Calculated properties

When Pt(Ag) in AgBaIn6 (P4/mmm) (on 1 of 4 sublattice sites) is calculated with GGA-PBEsol (remark: doubtful), the substitution energy is -1.07 eV.

When the (110) surface of ZrTiAg (P4/nmm) (9.8 Å film) is calculated with r²SCAN, the mean distance to the nearest neighbour is 2.833 Å, the distance between the film's outermost nuclei is 7.441 Å and the shortest distance between two atoms is 2.728 Å.

When the (110) Al4PdSi surface (I4_1/amd) (film thickness 6.3 Å) is calculated with HSE, the calculated band gap is 0.00 eV.

When the (110) Ir2ZnZr surface (Fm-3m) (film thickness 4.4 Å) is calculated with rev-vdW-DF2, the density of states within about 0.2 eV of the Fermi level is 0.604 states/eV per atom.

When the (110) Co2Cu2Pt surface (Immm) (film thickness 6.3 Å) is calculated with GGA-PBEsol, the density of states within about 0.2 eV of the Fermi level is 1.017 states/eV per atom, the spin polarisation near the Fermi level is -62.31 % and the largest spin moment on one atom is 1.764 μB.

When InPd2SiSr (P4/nmm) is calculated with HISS, the calculated band gap is 0.00 eV.

We ran r2SCAN+rVV10 on an atomically thin sheet of MoTe2 (P-6m2) (1-layer-thick film) and found that its hole mass (harmonic mean over directions) is 0.628 m_e.

We ran HSE on the (11-20) CdCl6CsSc surface (P312) (film thickness 10.0 Å) and found that its calculated smallest direct gap is 4.813 eV.